Simulation summary

At the r2SCAN+U level, the (110) surface of Ca2MnF6 (P42/mnm) shows an ionization energy of 5.91 eV.